DFT-r2SCAN predicts that the Ag-B pair (Ag on Cu's site and interstitial B) in Cu (Fm-3m) (108-site supercell) (remark: not checked against measurements; the lone B has another site of nearly the same energy; only an order of magnitude, with no vibrational entropy) has an equilibrium log₁₀[c_pair/(c1 c2)] in dilute solution at 100 °C (c1 and c2 for unpaired atoms, all concentrations per host atom) of 2.4 and an equilibrium log₁₀[c_pair/(c1 c2)] in dilute solution at 400 °C (c1 and c2 for unpaired atoms, all concentrations per host atom) of 1.9.